Simulation summary

- Si [Fd-3m], Ir on Si's site at the 90° Shockley partial, Burgers vector 1/6⟨112⟩, line along ⟨110⟩, glide plane (111), core structure: glide set, with the double-period reconstruction, one defect per 15.4 Å of line: r2SCAN meta-GGA (remark: this method missed its lab check) binding energy to the dislocation (positive = attractive) for a mid-gap Fermi level, charge state -1 at the core and +1 in the bulk 0.67 eV, defect–dislocation binding energy for q = +1, positive for attraction 0.10 eV, defect–dislocation binding energy for q = 0, positive for attraction 0.47 eV, defect–dislocation binding energy for q = -1, positive for attraction 1.10 eV
- SiC [F4̄3m, #216], substitutional P on the Si site at the Si-core 90° Shockley partial, Burgers vector 1/6⟨112⟩, line along ⟨110⟩, glide plane (111), core structure: glide set, with the double-period reconstruction, one defect per 12.3 Å of line: HSE06 on r²SCAN geometries (remark: the same calculation in r2SCAN missed its lab check in Si) defect–dislocation binding energy for q = +1, positive for attraction 0.68 eV
- GaAs [F4̄3m, #216], substitutional Al on the Ga site at the Ga-core 30° Shockley partial, Burgers vector 1/6⟨112⟩, line along ⟨110⟩, glide plane (111), core structure: glide set, with its core atoms paired along the line, one defect per 16.0 Å of line: r2SCAN meta-GGA (remark: this method missed its lab check in Si) defect–dislocation binding energy for q = 0, positive for attraction 0.04 eV